Computed values

gaseous [ZnCl2]2, name: zinc dichloride dimer | binary-encounter-Bethe (BEB) theory on G0W0 levels//ωB97X-D3(BJ) (remark: not checked against measurements) | electron energy at the ionization cross section maximum: 80 eV
the reaction SiH3CH3* → SiH2CH3* + H* on Si-terminated PtSi(011) (axes b < a < c) precovered with 6.3 Cl per nm², 1.58 nm² cell | rev-vdW-DF2 (remark: this method missed its lab check on clean surfaces' barriers; the surface itself rearranges) | forward activation barrier from the adsorbed reactant: 0.53 eV | reverse E_a relative to isolated adsorbed products: 0.60 eV | E_TS relative to the gas-phase reactant: 0.32 eV
interstitial H in amorphous In-Sn oxide (In:Sn = 9:1), 153-atom sample no. 4 | HSE06 (relaxed in HSE06) + transition-state theory with r2SCAN prefactors (remark: a learned potential made the glass; the activation energy is too high, to judge by measurements on In-Ga-Zn oxides) | log10 of the defect diffusivity in cm²/s, charge +1, 100 °C: -15.6 | log10 of the defect diffusivity in cm²/s, charge +1, 200 °C: -12.8 | log10 of the defect diffusivity in cm²/s, charge +1, 300 °C: -11.0 | log10 of the defect diffusivity in cm²/s, charge +1, 400 °C: -9.7
InAlP2 (space group P-4m2) in which Sn replaces 6.25% of the In atoms (6.8×10²⁰ cm⁻³), ordered alloy, periodic array of neutral dopants, at the undoped r2SCAN lattice, no spin-orbit coupling | HSE06 on r2SCAN geometries (remark: not checked against measurements; unreliable, as the coarse k-mesh may polarize the carriers falsely; its carriers are neither clearly free nor bound) | spin magnetic moment per dopant atom: 0.99 μ_B | Sn local moment: 0.16 μ_B | magnetic moment on the neighbours of Sn: 0.27 μ_B
near-interface V_O–H defect in an a-HfO2/ML MoS2 stack, 1.1 Å into the amorphous HfO2 from interface 1 | HSE06+D3(BJ) (remark: one site in one model; the passivant doesn't stay bonded at the defect; a broken-symmetry spin state; this method missed its lab check) | isotropic 95Mo hyperfine splitting constant of the atom bearing the most spin density, in the 0 charge state: 42.8 MHz
clean InAs(001) with the β2(2×4) reconstruction, reaction H2(g) → H* + H* (dissociative adsorption) at the two atoms of one dimer (bare As and bare As), the dimer is a top one, 2.96 nm² cell | transition-state theory on HSE06-D3(BJ)//r2SCAN+rVV10 (remark: r2SCAN+rVV10 missed its lab check on barriers) | log rate (base 10, s⁻¹ per free site) with the gas at 1 Torr as the initial state, at 400 °C: -11.7 | log rate (base 10, s⁻¹ per free site) with the gas at 1 Torr as the initial state, at 550 °C: -8.7 | log rate (base 10, s⁻¹ per free site) with the gas at 1 Torr as the initial state, at 700 °C: -6.6
Al4Sb3As [P-43m], interstitial Fe, an ordered alloy | DD-RSH-CAM | Fe–Al nearest-neighbour bond length for charge +2: 2.81 Å | Fe–Al nearest-neighbour bond length for charge +1: 2.74 Å | Fe–Al nearest-neighbour bond length for charge 0: 2.89 Å
a-GaZnO (Ga:Zn = 1:5), Zn atom (bonded to 4 O; to 5 O without the defect; 2.35 Å from the defect) at an O vacancy (charge +2; the missing O was bonded to 5 Zn; nearest metals Zn at 2.3 Å, Zn at 2.3 Å, Zn at 2.4 Å, Zn at 2.6 Å and Zn at 2.7 Å) | r2SCAN meta-GGA (remark: such values missed their lab check; a learned potential made the glass; includes a lasting rearrangement of the glass; the sign means little, as η is near 1) | C_Q (e²qQ/h) of ⁶⁷Zn: -15.4 MHz | EFG asymmetry parameter η: 0.95
4H-SiC, Pt interstitial, 4H polytype, charge +1, spin 1/2, about C1 symmetry, nucleus: Pt with 3 C at 1.93 to 2.18 Å and 4 Si at 2.14 to 2.53 Å, part of the defect, 1.93 Å from the atom with the most spin | r2SCAN on HSE06 geometries (remark: transition-metal guests' couplings missed their lab check; much of the isotropic part may be the PAW potential's error; the orbital term is left out, and may be large; in a test radical the isotropic part was over 25% off the all-electron value) | ¹⁹⁵Pt isotropic hyperfine constant: -309 MHz
reaction Ni(EtCp)2* → Ni(cyclo[C(CHCH3)CHCHCHCH])(EtCp)* + H* on Ni/Si-terminated NiSi(111) precovered with 2.6 N(CH3)2 per nm², 1.54 nm² cell | harmonic transition-state theory on optB88-vdW//rev-vdW-DF2 (remark: the same calculation in rev-vdW-DF2 missed its lab check on clean surfaces' barriers; any barrier to entering the layer is left out; may be too fast, as any rise to the separated fragments isn't counted) | decadic logarithm of the reactive sticking coefficient at 300 °C in the absence of blocking by the layer: -0.5
NiSi2, open [11-2] step on the (111) surface, fluorite structure, unreconstructed, terrace ending in a whole Si-Ni-Si layer, one layer high, from the vicinal (375) surface with terraces 9.5 Å wide, third lowest-energy edge termination in PBEsol at midway chemical potentials, whose least coordinated atom is Ni with 4 neighbours, with 1 fewer Si atom per period than the crystal and its terraces would have | LDA on rescaled PBEsol geometries (remark: rough, as it depends on the slab's thickness; such dipoles came out smaller than the few measured ones) | step dipole per period along the edge (positive values lower the work function): -0.096 D
the aqueous cleavage of the Ge-Si bond of GeH2(SiH3)-SiH3 (a cluster model of SiGe) by water, 2 further explicit waters, in pure water, an alternative to the lowest path found, direct path with no adduct | ωB97M-V/C-PCM//B3LYP-D4 (remark: this method missed its lab check; ωB97M-V's barriers for Ge and SiGe are far above those from measured etch rates) | Gibbs free energy of activation ΔG‡ at 25 °C for the greatest climb from the reactants or any previously reached minimum: 216.5 kJ mol⁻¹
pristine TiN(100), ordered monolayer of the alcohol C18H38O (R-OH → RO* + ½ H2, R = octadecyl), 3.74 molecules per nm², 1 per cell | r2SCAN+rVV10 on rev-vdW-DF2 geometries (remark: not checked against measurements) | monolayer formation energy per molecule from the uncoated substrate and the vapor (negative values favorable): -2.95 eV | substrate work function before coating: 2.80 eV
GaN, Sc-Zn pair (Sc_Ga–Zn_Ga), charge 0, spin 1/2, about Cs symmetry, nucleus: Ga with 4 N at 1.94 to 1.95 Å, 4.43 Å from the atom with the most spin, mean of 2 alike | DD-PBE0 on HSE06 geometries (remark: the sign means little, as η is near 1) | ⁶⁹Ga quadrupolar coupling constant C_Q: -2.53 MHz
reaction Hf(CH3)2Cp2(g) + 3 H2(g) + 2 SiH4(g) → HfSi2(s) + 9/2 C2H4(g) + 3 CH4(g) | RPBE//rev-vdW-DF2 (remark: this method missed its lab check, putting depositions too far uphill) | electronic energy of reaction: -3.34 eV | free energy change of the reaction at 200 °C, 1 bar of each gas: -3.89 eV | free energy change of the reaction at 300 °C, 1 bar of each gas: -4.18 eV | free energy change of the reaction at 400 °C, 1 bar of each gas: -4.45 eV
amorphous InGaZnO4 surface with an OH density of 6.9 nm⁻², reaction O-Hf(NEtMe)3* + H2O → O-Hf(NEtMe)2(OH)* + HNEtMe (co-reactant's ligand exchange; following O-H* + Hf(NEtMe)4 → O-Hf(NEtMe)3* + HNEtMe; the grafted Hf is bonded to two O of the surface), 1.16 nm² cell | transition-state theory on RPBE//r2SCAN+rVV10 (remark: r2SCAN+rVV10 missed its lab check on barriers; one patch of a glass that a learned potential made; the reference surface relaxed to a lower form) | log10 k (s⁻¹) for barrier crossing from the adsorbed state, 400 °C: 9.0